Simulation summary

## hydroxylated m-ZrO2(-111) with 4.5 bridging OH/nm², band of the Hf-O stretch of O bonded to Hf and Zr (one mode per cell) at the reacting site before the step O-HfCl3* + H2O → O-HfCl2(OH)* + HCl (earlier: HfCl4 binds at O-H and loses Cl as HCl), cell area 1.3 nm²
DFT-PBEsol results
remark: such values missed their lab check in r2SCAN+rVV10
ω_harm: 722 cm^-1

## (NH2 + H)/GaN(10-10) at a coverage of one NH2 on each surface Ga and one H on each surface N, reaction N-H* + InMe3 → N-InMe2* + CH4 (first ligand exchange), 0.99 nm² supercell
r2SCAN+rVV10 results
d_In–N (newly formed bond, final state): 2.13 angstrom

## 2H-MoS2 (P63/mmc) with 6.25% of the S atoms replaced by Te (2.3×10²¹ cm⁻³), ordered uncharged dopants in a bulk layered crystal, r2SCAN+rVV10-optimized lattice of the undoped material, spin-orbit effects ignored
HSE06 on r2SCAN+rVV10 geometries results
remark: not checked against measurements
shift of the lowest split CBM level upon doping: -0.123 eV
spectral weight of the lowest level of the split conduction band edge: 52 %
doping-induced energy shift of the second level from the bottom of the split CB edge manifold: -0.024 eV
Bloch spectral weight of the next-to-lowest level of the split CB edge: 30 %
doping-induced shift of the third-lowest CBM sublevel: 0.032 eV
SW of the third-lowest conduction-band-edge sublevel: 12 %

## tetragonal GeO2, Zn replacing Ge, charge -1, spin 1/2, about D2h symmetry, nucleus: Ge with 6 O at 1.84 to 1.93 Å, 2.87 Å from the atom with the most spin, mean of 2 alike
hybrid DFT (HSE06) results
remark: the isotropic part lacks core polarization
isotropic hyperfine coupling A_iso of the ⁷³Ge nucleus: 12.6 MHz
uniaxial part (A∥ − A_iso)/2 of the Ge-73 hyperfine tensor: -0.13 MHz

## Si, As-Pt pair (As_Si–Pt_Si), M_tot = 0 μ_B at q = +1, M_tot = 1 μ_B at q = 0
HISS + one-dimensional multiphonon theory with HSE06 coupling results
remark: from an extrapolated curve; other routes probably dominate; such values missed their lab check badly, and real capture can be far faster
σn(T = 300 K) for direct multiphonon capture of an electron at a defect of charge +1: 9.3e-22 cm²
hole capture cross-section σp at 300 K via direct multiphonon emission, defect charge q = 0 before capture: 1.8e-21 cm²

## rhombohedral Pb2ZrTiO6 [R3m, no. 160], Li replacing Zr
DFT (r2SCAN) results
Bader charge of the Li atom in charge state -1: 0.90 e
Bader charge of the Li atom in charge state -3: 0.90 e

## amorphous InGaZnO4 (cooled at 3 K/ps), O atom (of a hydroxyl; neighbours Zn at 2.10 Å (which has 4 O), In at 2.17 Å (5 O), In at 2.65 Å (6 O); H at 0.974 Å; 0.97 Å from the defect) at interstitial H (charge +1; as a hydroxyl; nearest metals Ga at 2.4 Å, Zn at 2.5 Å, In at 2.6 Å, In at 3.1 Å and Zn at 3.1 Å)
DFT (r2SCAN) results
remark: such values missed their lab check; a learned potential made the glass
¹⁷O quadrupolar coupling constant C_Q: -5.63 MHz
asymmetry ηQ of the quadrupole coupling tensor: 0.40

## 4H-SiC [P63mc, no. 186], Al-Si pair (Al_Si–Si_C), 4H polytype, charge 0, spin 1/2, on the quasi-cubic site of C and the quasi-cubic site of Si, about C3v symmetry, nucleus: Si with 3 Si at 2.16 to 2.17 Å and 1 Al at 2.36 Å, part of the defect and with the most spin
PBEsol on HSE06 geometries results
Voronoi atomic spin population ρ: 0.350 electrons